Compound & System & Method & Remark & Result \\
\hline
gaseous TiF4(AsH3) & name: (arsine)tetrafluorotitanium & B2GP-PLYP-D3(BJ)//ωB97X-D3(BJ) & not checked against measurements & vertical ionization potential 11.09 eV; IE_ad (cation made up of loosely associated fragments) 9.50 eV; electron affinity (vertical) 0.55 eV; EA_ad 1.60 eV; anion vertical electron detachment energy (VEDE) 2.72 eV \\
gaseous SiFCl2Br & name: bromodichlorofluorosilane & B2GP-PLYP-D3(BJ)//ωB97X-D3(BJ) & - & vertical ionization potential 11.47 eV; adiabatic ionization potential 11.03 eV \\
gaseous W(CO)4(OH2) & name: aquatetracarbonyltungsten & PBE0-D3(BJ)//ωB97X-D3(BJ) & not checked against measurements & vertical ionization potential 7.61 eV; adiabatic ionization potential 7.48 eV; electron affinity (vertical) 1.00 eV; EA_ad 1.37 eV; anion vertical electron detachment energy (VEDE) 1.80 eV \\
gaseous InMe(OH2) & name: aqua(methyl)indium & r2SCAN-D4//ωB97X-D3(BJ) & not checked against measurements & vertical ionization potential 6.97 eV; adiabatic ionization potential 6.64 eV; AEA (anion consists of loosely bound fragments) 0.35 eV; E(neutral) − E(anion) at the optimised anion geometry (weakly bound fragments) 0.61 eV \\
gaseous Ga(SiH3)2 & name: bis(silyl)gallium & CCSD(T)//ωB97X-D3(BJ) & not checked against measurements & vertical ionization potential 7.11 eV; adiabatic ionization potential 6.22 eV; electron affinity (vertical) 1.22 eV; EA_ad 1.93 eV; anion vertical electron detachment energy (VEDE) 2.56 eV \\
gaseous TeMe(vinyl) & name: methyl(vinyl)tellurium & PBE0-D3(BJ)//ωB97X-D3(BJ) & not checked against measurements & vertical ionization potential 7.68 eV; adiabatic ionization potential 7.61 eV \\
gaseous SiH3(Me-amd) & name: (N,N'-dimethylacetamidinato)silane & ωB97M-V//ωB97X-D3(BJ) & not checked against measurements & vertical ionization potential 8.18 eV; adiabatic ionization potential with rearrangement of the cation 7.27 eV \\
gaseous MoO2F2 & name: difluorodioxomolybdenum & PBE0-D3(BJ)//ωB97X-D3(BJ) & not checked against measurements & vertical ionization potential 12.32 eV; adiabatic ionization potential 11.97 eV; electron affinity (vertical) 1.09 eV; EA_ad 2.04 eV; anion vertical electron detachment energy (VEDE) 2.85 eV \\
gaseous CuCp(C2Me2) & name: (2-butyne)(cyclopentadienyl)copper & ωB97M-V//ωB97X-D3(BJ) & not checked against measurements & vertical ionization potential 7.03 eV; adiabatic ionization potential 6.90 eV \\
gaseous TaF4(OSiMe3) & name: tetrafluoro(trimethylsiloxo)tantalum & B2GP-PLYP-D3(BJ)//ωB97X-D3(BJ) & not checked against measurements & vertical ionization potential 11.13 eV; adiabatic ionization potential with rearrangement of the cation 9.61 eV; EA_ad 0.68 eV; anion vertical electron detachment energy (VEDE) 2.08 eV \\
gaseous TiCl3(StBu) & name: (tert-butanethiolato)trichlorotitanium & r2SCAN-D4//ωB97X-D3(BJ) & not checked against measurements & vertical ionization potential 9.17 eV; electron affinity (vertical) 1.86 eV; EA_ad 2.28 eV; anion vertical electron detachment energy (VEDE) 2.52 eV \\
gaseous Ti(NMe2)2(OH) & name: bis(dimethylamido)(hydroxo)titanium & r2SCAN-D4//ωB97X-D3(BJ) & not checked against measurements & vertical ionization potential 5.95 eV; adiabatic ionization potential 5.82 eV \\
gaseous GeI3 & name: triiodogermyl radical & r2SCAN-D4//ωB97X-D3(BJ) & not checked against measurements & vertical ionization potential 8.22 eV; adiabatic ionization potential 7.67 eV; EA_ad 3.63 eV \\
gaseous AlOCl2 & name: dichlorooxoaluminium & r2SCAN-D4//ωB97X-D3(BJ) & not checked against measurements & vertical ionization potential 11.32 eV; adiabatic ionization potential with rearrangement of the cation 10.32 eV; electron affinity (vertical) 3.01 eV; EA_ad 3.50 eV; anion vertical electron detachment energy (VEDE) 3.97 eV \\
gaseous IrO2F & name: fluorodioxoiridium & CCSD(T)//ωB97X-D3(BJ) & not checked against measurements & vertical ionization potential 11.02 eV; electron affinity (vertical) 2.02 eV; EA_ad 2.48 eV; anion vertical electron detachment energy (VEDE) 2.96 eV \\
gaseous RuOBr4 & name: tetrabromooxoruthenium & CCSD(T)//ωB97X-D3(BJ) & not checked against measurements & vertical ionization potential 9.56 eV; adiabatic ionization potential with rearrangement of the cation 9.50 eV; electron affinity (vertical) 3.55 eV; EA_ad 4.25 eV; anion vertical electron detachment energy (VEDE) 4.45 eV \\